Crystal	Symmetry	Case	Functional	Remark	Result	experiment
cubic TiHfPb2O6	Fm-3m, No. 225	-	GGA-PBEsol	-	V/N 13 Å3/atom	-
cubic WO3	-	uniaxially strained by -1% along [001]	GGA-PBEsol	-	D_calc 7.031 g cm⁻³; average nearest-neighbour interatomic distance 1.895 angstrom; shortest bond length from W to its first coordination sphere 1.885 angstrom; longest W bond length in the first coordination shell 1.905 angstrom; mean lateral strain ε_lat 0.069 %	unstrained WO3 (P21/c): density 7.16 g/cm³ (crystalline, approximate)
trigonal Hf2S3Se	P3m1, No. 156	-	DFT-LDA	-	theoretical lowest direct bandgap 1.216 eV	-
cubic LaB6	Pm-3m, No. 221	at the lattice parameters of YB6	PET-MAD-S 1.6 (machine-learned potential)	-	B0 160 GPa	unstrained LaB6 (CaB6 type, Pm-3m): bulk modulus 164 GPa
SnSiO4	Cmmm	-	GW (G0W0 from LDA)	-	theoretical E_gap 3.8 eV	-
GeBiGa3Te7	P3m1	-	PET-OMAD-S (machine-learned potential)	doubtful: it includes the strain energy of another functional's geometry	ΔEf -0.2 eV atom⁻¹	-
AuInSn	Cm	-	r²SCAN+rVV10	doubtful: it includes the strain energy of another functional's geometry	ΔEf -0.2 eV atom⁻¹	-
monoclinic SnSi3O8	C2/m, No. 12	ε_biax = -2% in the (010) plane	HSE06@PBE	-	theoretical E_gap 5.7 eV	-
tetragonal Al2BaTe4	I422, No. 97	-	SCAN	-	ΔEf -1.0 eV atom⁻¹	-
tetragonal In5RhCe	P4/mmm, No. 123	-3.6% biaxial strain parallel to (001), zero out-of-plane strain	MACE-MPA-0 (machine-learned potential)	-	strain energy 36.01 meV per atom; mean in-plane stress σ∥ (positive = tensile) -7.468 GPa	-
monoclinic NiPtCo2Si4	Pm, No. 6	-	GGA-PBE	-	V/N 13 Å3/atom	-
Fe3Co4	R-3m	+2.4% uniaxial strain along [11-20]	SevenNet-0 (machine-learned potential)	-	strain energy -1.589 meV per atom; uniaxial tensile stress (negative in compression) 1.782 GPa	-
tetragonal Al2CoRh	P4/mmm, No. 123	-	GGA-PBEsol	-	V/N 12 Å3/atom	-
SnMg2Br6	-	atomically thin sheet, under an in-plane biaxial strain of -1.5%	HSE06@PBE	-	electron affinity 3.2 eV	-
hexagonal TiSiC2	P63mc, No. 186	-	DFT-LDA	-	average electron effective mass 0.36 m_0	-
In3Ga2AlN6	Cm	-	GGA-PBE	-	ΔEf -0.3 eV atom⁻¹	-